Calculated properties

AsH3 adsorbed on Ge(100)-(2×1), with one OH and one H on each dimer, and every OH on the same side of the row, coverage 0.78 per nm², intact by ωB97M-V//r²SCAN+rVV10 (remark: not checked against measurements) -> adsorption energy, defined as E(adsorbate/surface) − E(surface) − E(free adsorbate) -0.33 eV
zircon-type HfSiO₄, Cu(Hf), μ_tot(q = -2) = 1 μB, μ_tot(q = -3) = 0 μB by DD-r²SCAN -> charge-state transition level (-3/-2) referenced to the VBM 6.32 eV, charge-state transition level (-3/-2) under the CBM 2.27 eV
α-quartz SiO₂, S(O)-Zr(Si) complex, μ_tot(q = 0) = 0 μB, μ_tot(q = -1) = 1 μB by r2SCAN (remark: this method missed its lab check) -> acceptor ionization energy (-1/0) 6.16 eV, charge-state transition level (-1/0) under the CBM 0.45 eV
3C-SiC, Siᵢ, μ_tot(q = +1) = 1 μB, μ_tot(q = 0) = 0 μB by r2SCAN (remark: one charge is never the lowest (negative U); such energies were too low in their lab check) -> vertical emission energy for radiative electron capture at charge state +1 0.34 eV, vertical electron photoionization energy of the defect in charge state 0 0.88 eV, Eem for hole capture at q = 0 (vertical, if radiative) 0.84 eV, vertical absorption energy for exciting a valence band electron to the defect at charge +1 1.38 eV
amorphous Ga-Zn mixed oxide with a molar Ga-to-Zn ratio of 2:1, O atom (neighbours Ga at 1.86 Å (which has 3 O), Ga at 1.87 Å (4 O), Ga at 2.06 Å (5 O); 2.69 Å from the defect) at an O vacancy with one H 3.6 Å away (charge 0; as H on metal; the missing O was bonded to 2 Ga and 1 Zn; the metals nearest to the vacant site are Ga at 1.6 Å, Ga at 1.8 Å, Zn at 2.1 Å, Ga at 3.2 Å and Ga at 3.3 Å) by HSE06 on r²SCAN geometries (remark: not checked against measurements; a learned potential made the glass; this form is never the stable one in HSE06) -> ¹⁷O a_iso -48.8 MHz, ¹⁷O hyperfine principal value (smallest in magnitude) -35.0 MHz, intermediate-magnitude principal component of the oxygen-17 hyperfine interaction -35.7 MHz, principal value of A(¹⁷O) with the largest magnitude -75.6 MHz
α-GeSe, Ag(Ge), at chemical potentials of 0 eV (Ag) and 0 eV (Ge) with respect to the elemental reference phases by r²SCAN+rVV10 with HSE06 band edges (remark: not checked against measurements) -> defect formation energy ΔHD,q (q = -1, EF = EV) 1.02 eV, defect formation energy ΔHD,q (q = -2, EF = EV) 2.51 eV
tetragonal PbTiO3 (space group P4mm), Pt on Pb's site, with the pure elements as reservoirs by rev-vdW-DF2 with HSE06 band edges (remark: not checked against measurements) -> formation energy with the Fermi level at midgap 2.94 eV, equilibrium charge state for a mid-gap Fermi level 0.00 e
NiAl (space group #221), potassium diffusing by the vacancy mechanism, Ni-site substitutional–vacancy pair, vacancy also on the Ni site by r2SCAN -> Bader atomic charge of potassium in the transition-state configuration 0.39 e, m_K at the TS 0 Bohr magnetons, relaxation volume at the saddle point 23.7 Å3, shortest K-Al interatomic distance at the saddle point 2.61 Å, shortest K-Ni interatomic distance at the saddle point 2.93 Å
H₃O⁺-assisted Si–O bond scission by HF in the aluminum silicate cluster SiF₃-OAl(OH)₂(H₂O) in water, extra explicit H2O: 3, etchant: 1 mol/L, preassociated, mechanism: associative by ωB97M-V/SMD//B3LYP-D4 (remark: this method missed its lab check; the change with temperature is unreliable; the metal has fewer neighbors than in many solids, so may react far more easily than its film; the metal may hold too few waters; forms with a further bridge, which can be much lower, were left out) -> Gibbs free energy barrier at 80 °C (largest rise from the reactants or any preceding minimum) 45.7 kJ mol⁻¹, base-10 logarithm of the per-bond Eyring rate in s⁻¹ at 80 °C and a pre-associated etchant concentration of 1 mol L⁻¹ 6.1
corundum (Al₂O₃), Tc(Al), lowest-energy structure taken separately for each charge by HSE06 (remark: the supercell may bias an open shell's anisotropy; not checked against measurements) -> ΔEf (q = 0) at a hydrostatic volume change ΔV/V0 = -1.5% 186 meV, ΔEf (q = 0) at a hydrostatic volume change ΔV/V0 = +1.5% -179 meV, ΔE_form (-2% biaxial strain, (001) plane, q = 0) 377 meV, ΔE_form (+2% biaxial strain, (001) plane, q = 0) -381 meV, strain-induced shift in formation energy for the lowest-energy defect orientation, uniaxial stress along [100], -1% strain, q = 0 56 meV, strain-induced shift in formation energy for the lowest-energy defect orientation, uniaxial stress along [100], +1% strain, q = 0 -74 meV
baddeleyite (ZrO₂), F(O)-Fᵢ complex, charge -1, spin 1/2, on the O site with 3 Zr at a mean 2.09 Å, about C1 symmetry, nucleus: F with 3 Zr at 2.19 to 2.34 Å, 1 F at 2.27 Å and 1 O at 2.39 Å, part of the defect, 2.31 Å from the atom with the most spin by HSE06 (remark: in a test radical the isotropic part was over 25% off the all-electron value) -> isotropic ¹⁹F hyperfine coupling constant 12.1 MHz, ¹⁹F dipolar hyperfine coupling T (A∥ = A_iso + 2T) 10.8 MHz
m-Hf₀.₅Zr₀.₅O₂ (-111) slab in vacuum (P21/c, 6 cation layers), Hf–Zr alternating planes, no adsorbates, 1 Ba_Hf + 1 V_O / 44 Å², dopants in cation layer 2 counted from the surface by PBEsol on r²SCAN+rVV10 geometries (remark: the same calculation in r2SCAN+rVV10 missed its lab check) -> E_seg of Ba referenced to the middle of the film, negative = favorable -0.302 eV per Ba
adsorbate-free Ir(111), Cl atom (in Cl3Mo; bonded to Mo, and to Ir of the surface; one of 2 alike) of the adsorbed product of the step MoCl4* → MoCl3* + Cl* (earlier: MoCl5 dissociates at its bond to Cl), coverage 0.98 × 10¹⁴ cm⁻² by PBEsol ΔSCF on r²SCAN+rVV10 geometries (remark: not checked against measurements; the product may have lower forms) -> Cl 2p3/2 BE shift (after adding the work function of the surface without adsorbates, reference: Cl attached to H in HCl vapor) -3.23 eV
N diffusion along the bcc-Mo Σ13 (510)[001] symmetrical tilt grain boundary by PBEsol (remark: the same calculation in r2SCAN missed its lab check) -> energy of substitutional N relative to the lowest-energy N configuration there 1.12 eV, E(N_i) − E(most stable N state there) 0.00 eV
bixbyite In₂O₃ (space group #206), Se(O), q = +1, S = 1/2, approximately C1 symmetry by PBEsol on HSE06 geometries (remark: this charge is never the stable one) -> spin population summed over all In atoms 0.06 electrons, spin population summed over all O atoms 0.57 electrons, spin population summed over all Se atoms 0.37 electrons
HfO₂ (space group #29), C(O)-F(O) complex, charge +2, spin 1/2, on the O site with 3 Hf at a mean 2.10 Å and the O site with 3 Hf at a mean 2.10 Å, about C1 symmetry, nucleus: O with 3 Hf at 2.04 to 2.12 Å, 2.71 Å from the atom with the most spin by HSE06 (remark: the electron may be partly the host's own) -> net p-electron spin within the atom's projector augmented-wave sphere 0.013 electrons
gaseous MoOS2, name: oxodisulfidomolybdenum by binary-encounter-Bethe (BEB) theory on G0W0 levels//ωB97X-D3(BJ) (remark: not checked against measurements) -> σ_ion (total, electron impact, 10 eV) 0.125 Å², σ_ion (total, electron impact, 12 eV) 1.14 Å², σ_ion (total, electron impact, 15 eV) 3.45 Å², σ_ion (total, electron impact, 20 eV) 6.84 Å², σ_ion (total, electron impact, 30 eV) 11.1 Å², σ_ion (total, electron impact, 50 eV) 14.0 Å²
the reactant complex of the gas-phase protolysis ScCp3 + CH3OH → Sc(CH3O)Cp2 + CpH, singlet by ωB97X-D3(BJ) -> entropy minus the summed entropies of the isolated reactants, all at 1 bar and 298 K -156.3 J/(mol K), Hirshfeld partial charge summed over the first reactant's atoms -0.13 e
free-standing rutile (P42/mnm) TiO₂(110) slab with 6 cation layers, p(2×1), clean surfaces, 1 Ce on Ti sites per 38 Å², dopants in the central layers by r²SCAN+rVV10 (remark: not checked against measurements) -> mean change on doping in the bond vectors of cation layer 1, counted from the surface, mean of both faces 0.01 Å, mean change on doping in the bond vectors of cation layer 2, counted from the surface, mean of both faces 0.03 Å, mean change on doping in the bond vectors of cation layer 3, counted from the surface, mean of both faces 0.12 Å
GaN (space group #186), Ga primary knock-on atom (PKA), WZ, PKA coordinated by 4 N, 192 atoms, 0 K, [-0.73 1 -0.27 -0.28] recoil, 43° to a PKA→bonded neighbor vector, impact parameter b = 1.0 Å for N 3.6 Å downrange by r²SCAN molecular dynamics (remark: not checked against measurements; the damage is inferred, as a replacement chain ran right across the periodic cell; from the kinematics of one head-on collision with a free atom) -> kinematic threshold energy Eth of incident Xe ions for any lasting lattice damage 65.1 eV, minimum electron kinetic energy to reach the recoil threshold for any residual lattice damage 964 keV
transition state of the gas-phase abstraction Rh(EtCp)(cod) + CH3 → Rh(cyclo[C(CHCH3)CHCHCHCH])(cod) + CH4, doublet path; cod: 1,5-cyclooctadiene by ωB97X-D3(BJ) -> breaking C–H bond length 1.28 Å, Mayer bond order of the scissile carbon–hydrogen bond 0.55, length of the developing carbon–hydrogen bond 1.42 Å, Mayer bond order (MBO) of the C–H bond being formed 0.49
TiN (space group #225), beryllium diffusing by the vacancy mechanism, N-site substitutional–vacancy pair, vacancy also on the N site by r2SCAN -> Bader atomic charge of beryllium in the transition-state configuration -0.26 e, m_Be at the TS 0 Bohr magnetons, relaxation volume at the saddle point 9.4 Å3, shortest Be-N interatomic distance at the saddle point 1.66 Å
F on O's site in amorphous Ga-Zn oxide (Ga:Zn = 1:1), at an O site originally bonded to Ga at 1.85 Å, Ga at 1.89 Å, Zn at 2.12 Å, Zn at 2.25 Å by HSE06 (relaxed in HSE06) (remark: a learned potential made the glass; not checked against measurements; one site in one model) -> ΔE for filling V_O with ½F₂ (q = 0 → +1, EF = E_CBM, negative if favorable) -3.97 eV, ΔE for filling V_O with ½F₂ (q = +2 → +1, EF = E_CBM, negative if favorable) -5.04 eV
amorphous multicomponent oxide with In, Ga and Zn cations in a mole ratio of 1:3:2, O atom (neighbours Ga at 1.81 Å (which has 4 O), Ga at 1.82 Å (4 O); 3.42 Å from the defect) at an O vacancy with one H 2.1 Å away (charge -1; as H on metal; the missing O was bonded to 1 In, 1 Ga and 1 Zn; the metals nearest to the vacant site are Zn at 1.5 Å, Ga at 1.6 Å, In at 2.4 Å, Ga at 3.1 Å and Zn at 3.3 Å) by r2SCAN (remark: such values missed their lab check; a learned potential made the glass; the structure isn't a minimum in HSE06; metals trap two of the electrons, and in HSE06 such forms are almost never as stable as charge +1) -> ¹⁷O quadrupolar coupling constant C_Q 4.86 MHz, quadrupolar asymmetry parameter ηQ 0.82